r2SCAN+rVV10 run on Dy2Ge6O2Se7 [P-3m1, no. 164] finished: ΔHf = -1.1 eV/atom
r2SCAN run on BiRbSn [I-42d, no. 122] finished: computed Eg^dir = 1.18 eV
r2SCAN+rVV10 run on AgLuTe4Zn2(11-20) slab [R3m, no. 160] finished: specific surface energy = 0.5 J/m²
PBEsol run on Zr2Tc2C3 [C2/m], (001) surface finished: specific surface energy = 2.4 J/m²